{"compound": "Sc₃CoAl₅", "space_group": "Amm2", "system": "neutral native Co interstitial, 36-atom supercell", "method": "HSE06", "electronic density of states near the Fermi level (within about 0.4 eV) [states/eV per atom]": 0.354}
{"compound": "Y₂RuIr₃Si₄", "space_group": "C222", "method": "HSE06", "electronic density of states near the Fermi level (within about 0.4 eV) [states/eV per atom]": 0.375}